Calculated properties

Task: estimate the PBEsol result for cubic GaCoRuTa [No. 216] (biaxial ε_∥ = -1%, (111) plane).
Answer: density of states within about 0.2 eV of the Fermi level 0.540 states/eV per atom, mean Fermi velocity 2.742 10⁵ m/s, spin polarisation near the Fermi level 49.70 %, largest spin moment on one atom 0.770 μB, magnetocrystalline anisotropy (positive for an easy axis) -0.009 meV/atom and magnetocrystalline anisotropy per volume (positive for an easy axis) -0.104 MJ/m³

Q: What does LDA give for rhombohedral HfS2 [No. 166]?
A: The elastic constant C33 is 42.63 GPa, the elastic constant C44 is 5.88 GPa and the Poisson's ratio (Hill average) is 0.262.

Q: What does PBEsol give for MgIrRuMnC [Pmmm] (remark: not the ground state)?
A: The volume is 13 Å³/atom.

Task: estimate the r2SCAN result for tetragonal ordered Sc0.2Al0.4Ga0.4N [No. 119].
Answer: volume 12 Å³/atom

Q: What does r2SCAN give for tetragonal Zn2Au2Sr [No. 129] (remark: doubtful)?
A: The elastic Debye temperature is 147.4 K.

Q: What does MACE-MPA-0 (machine-learned potential) give for tetragonal ordered ZnS0.75Se0.25 [No. 115]?
A: The formation energy is -0.8 eV/atom.

Task: estimate the HSE06 result for trigonal Bi2STeH2 [No. 164].
Answer: density of states within about 0.2 eV of the Fermi level 0.024 states/eV per atom

Task: estimate the r2SCAN result for trigonal Pb2GaLiO6 [No. 162].
Answer: formation energy -1.3 eV/atom

Task: estimate the r2SCAN result for Ta4MoSi3 [Cmmm] (at 2 GPa).
Answer: lattice constant a 5.994 Å, lattice constant b 11.82 Å, lattice constant c 3.529 Å, density 12.00 g/cm³, mean distance to the nearest neighbour 2.702 Å and mean distance from the Ta site to its 12 nearest neighbours 2.827 Å

Q: What does WC give for Fe3Zn [I4/mmm]?
A: The density of states within about 0.2 eV of the Fermi level is 0.740 states/eV per atom, the mean Fermi velocity is 3.056 10⁵ m/s, the spin polarisation near the Fermi level is -24.49 % and the largest spin moment on one atom is 2.379 μB.

Task: estimate the optPBE-vdW result for monoclinic RuMoTa4C2N4 [No. 8].
Answer: calculated band gap 0.0 eV

Q: What does MACE-MPA-0 (machine-learned potential) give for rhombohedral Ag3AsO3 [No. 161]?
A: The volume is 15 Å³/atom.

Q: What does PBEsol give for V2TiSi2C5 [P3m1] (-0.5% biaxial strain in the (0001) plane)?
A: The volume is 11 Å³/atom.

Task: estimate the HSE06 result for Ca4Zn2N2BiSb [P4/mmm] (+3% shear strain between [001] and [110]).
Answer: calculated band gap 0.0 eV

Q: What does HSE06 give for Ba4Bi2Se [I4/mmm]?
A: The volume is 47 Å³/atom.

Q: What does revTPSS give for ScHfSb [P4/nmm]?
A: The volume is 22 Å³/atom.